DFT results

Formula, System, Theory, Remark, Result
clean Ni(111), "C atom (in C2H6N; bonded to 3 H and N; one of 2 alike) of the adsorbed product of the step Ti(NMe2)4 → Ti(NMe2)3* + NMe2*, coverage 1.20 per nm²", r2SCAN+rVV10, the product may have lower forms, shortest bond length C-H 1.09 Å; longest bond length C-H 1.10 Å; bond length C-N 1.46 Å; height above the adsorbate-free surface's top heavy atom 2.6 Å
bare C54-TiSi2(001), "C atom (bonded to 2 H, N and C; one of 6 alike) of intact adsorbed Ta(NtBu)(NEt2)3, coverage 0.64 per nm²", r2SCAN+rVV10, "the thin slab distorts; the surface is metastable, as it has a lower form; partly dissociated, with a bond stretched by over 18%; at best metastable, as a reacted form is lower; a bond of the surface opens", shortest bond length C-H 1.09 Å; longest bond length C-H 1.10 Å; bond length C-N 1.49 Å; bond length C-C 1.53 Å; height above the adsorbate-free surface's top heavy atom 3.0 Å
α-cristobalite SiO2(101) slab with single (Q3) silanols at a coverage of 4.9 nm⁻², "C atom (in C8H24GeO2SbSi2; bonded to 3 H and O; one of 2 alike) of the adsorbed product of the step O-Ge(OMe)3* + Sb(SiMe3)3 → O-Ge(OMe)2(Sb(SiMe3)2)* + SiMe3(OMe) (earlier: Ge(OMe)4 binds at O-H and loses OMe as MeOH), coverage 0.61 per nm²", r2SCAN+rVV10, the product may have lower forms, shortest bond length C-H 1.09 Å; longest bond length C-H 1.10 Å; bond length C-O 1.43 Å; height above the adsorbate-free surface's top heavy atom 1.3 Å
pristine β-Si3N4(0001), "C atom (bonded to 2 H, O and C; C-O 1.41 Å, C-C 1.51 Å; one of 2 alike) of intact adsorbed Si(OEt)4, coverage 0.67 per nm²", r2SCAN+rVV10, "the surface is metastable, as it has a lower form; partly dissociated, with a bond stretched by over 18%", shortest bond length C-H 1.09 Å; longest bond length C-H 1.10 Å; height above the adsorbate-free surface's top heavy atom 2.5 Å
hydroxylated wurtzite-phase ZnO(10-10) carrying 3.0 terminal and 3.0 bridging OH with 3.0 co-adsorbed H2O per nm², "C atom (in C6H18N3Zr; bonded to 3 H and N; one of 6 alike) of the adsorbed product of the step O-H* + Zr(NMe2)4 → O-Zr(NMe2)3* + HNMe2, coverage 0.75 per nm²", r2SCAN+rVV10, the product may have lower forms, shortest bond length C-H 1.09 Å; longest bond length C-H 1.10 Å; bond length C-N 1.45 Å; height above the adsorbate-free surface's top heavy atom 2.3 Å
clean Pd(111), "C atom (in C2H5; bonded to 2 H and C, and to Pd of the surface; one of 2 alike) of reacted AlEt3 (split into C2H5Al (on Pd) and 2 × C2H5 (on Pd)), coverage 0.95 per nm²", r2SCAN+rVV10, other products may be lower, shortest bond length C-H 1.09 Å; longest bond length C-H 1.10 Å; bond length C-C 1.51 Å; bond length C-Pd (to the surface) 2.05 Å; height above the adsorbate-free surface's top heavy atom 2.2 Å
"Si(100)-(2×1) with two F atoms per dimer, one at each end", "C atom (in C2H6N; bonded to 3 H and N; one of 2 alike) of reacted Ta(NMe2)5 (split into C8H24FN4Ta (with F from the slab, with no bond to the surface) and C2H6N (on Si)), coverage 0.85 per nm²", r2SCAN+rVV10, other products may be lower, shortest bond length C-H 1.09 Å; longest bond length C-H 1.10 Å; bond length C-N 1.45 Å; height above the adsorbate-free surface's top heavy atom 1.3 Å
clean (101)-oriented anatase-type TiO2 surface, "C atom (bonded to 3 H and C; one of 2 alike) of intact adsorbed acetylacetone (enol), coverage 0.86 per nm²", r2SCAN+rVV10, -, shortest bond length C-H 1.09 Å; longest bond length C-H 1.10 Å; bond length C-C 1.49 Å; height above the adsorbate-free surface's top heavy atom 2.7 Å
bare AlN(10-10), "C atom (in C2H5; bonded to 3 H and C) of reacted AlEt3 (split into C4H10Al (on Al and N) and C2H5 (on Al)), coverage 1.08 per nm²", r2SCAN+rVV10, other products may be lower, shortest bond length C-H 1.10 Å; longest bond length C-H 1.11 Å; bond length C-C 1.54 Å; height above the adsorbate-free surface's top heavy atom 2.2 Å
pristine Cu2O (111) facet, "C atom (in C4H10Ga; bonded to 3 H and C; one of 2 alike) of reacted GaEt3 (split into C4H10Ga (on O) and C2H5CuO (with CuO from the slab, with no bond to the surface)), coverage 0.81 per nm²", r2SCAN+rVV10, "another termination may be more stable; the surface is metastable, as it has a lower form; includes a rearrangement of the slab; other products may be lower", shortest bond length C-H 1.09 Å; longest bond length C-H 1.10 Å; bond length C-C 1.53 Å; height above the adsorbate-free surface's top heavy atom 1.9 Å
bare (111) slab of bixbyite-phase In2O3, "C atom (bonded to 3 H and C; C-C 1.51 Å) of intact adsorbed iPrOH, coverage 0.56 per nm²", r2SCAN+rVV10, -, shortest bond length C-H 1.09 Å; longest bond length C-H 1.10 Å; height above the adsorbate-free surface's top heavy atom 2.0 Å
GaN (10-10) face with all top gallium sites singly occupied by OH and all top nitrogen sites singly occupied by hydrogen, "C atom (in C8H25HfN4; bonded to 3 H and N; one of 8 alike) of reacted Hf(NMe2)4 (split into C6H18HfN3 (on O) and C2H7N (with H from the slab, with no bond to the surface)), coverage 1.01 per nm²", r2SCAN+rVV10, other products may be lower, shortest bond length C-H 1.09 Å; longest bond length C-H 1.10 Å; bond length C-N 1.45 Å; height above the adsorbate-free surface's top heavy atom 4.1 Å